First-principles data

PBE predicts that the vanadium carbide VC (P6₃/mmc) has a density of 5.74 g/cm³, a cohesive energy of 7.06 eV/atom and a states at Fermi level of 0.30 per eV per atom. As measured, VC (NaCl-type, Fm-3m) has a cohesive energy of 6.865 eV per atom. As measured, VC (cubic, Fm-3m) has a density of 5.649 g/cm³.
PBE gives Na3BO3 (P63/m) a density of 2.39 g/cm³, an energy above competing phases of 30 meV/atom and a cohesive energy of 4.63 eV/atom.
r2SCAN+rVV10 predicts that IrCs₄SbCl₁₂ (P4/mmm) has a density of 4.01 g/cm³, an energy above competing phases of -12 meV/atom, a cohesive energy of 3.26 eV/atom and a states at Fermi level of 0.37 per eV per atom.
r2SCAN+rVV10 gives Na2Mn5As4 (I-42m) a density of 4.39 g/cm³ and a cohesive energy of 3.36 eV/atom.
r2SCAN predicts that the potassium manganese fluoride K₃Mn₄F₁₃ (I4/mmm) has a density of 3.64 g/cm³, an energy above competing phases of 70 meV/atom and a cohesive energy of 4.27 eV/atom.
r2SCAN+rVV10 predicts that the potassium gold chloride K₃AuCl₂ (I4/mmm) has a density of 3.33 g/cm³, an energy above competing phases of 56 meV/atom and a cohesive energy of 3.09 eV/atom.
r2SCAN predicts that the rubidium yttrium selenide Rb₂Y₈Se₉ (R-3m) has a density of 5.07 g/cm³, an energy above competing phases of 21 meV/atom, a cohesive energy of 4.90 eV/atom and a states at Fermi level of 0.41 per eV per atom.
r2SCAN+rVV10 predicts that the yttrium iron bromide YFeBr (P-3m1) has a density of 5.28 g/cm³, an energy above competing phases of 44 meV/atom, a cohesive energy of 4.52 eV/atom and a states at Fermi level of 0.32 per eV per atom.
r2SCAN+U predicts that the iron vanadium oxide Fe₇V₃O₁₆ (Cm) has a density of 4.77 g/cm³ and an energy above competing phases of 62 meV/atom.
HSE06 predicts that the strontium holmium oxide Sr₃Ho₂O₆ (R-3c) has a density of 6.57 g/cm³ and an energy above competing phases of 108 meV/atom.
r2SCAN+rVV10 gives the radium tin chloride RaSnCl₆ (R-3m) a density of 4.19 g/cm³ and a cohesive energy of 3.51 eV/atom.
r2SCAN+rVV10 predicts that the radium chloride RaCl₂ (Fm-3m) has a density of 4.72 g/cm³ and a cohesive energy of 4.39 eV/atom. Measurements on RaCl2 (orthorhombic, Pnma) find a density of 4.9 g/cm³ (298 K).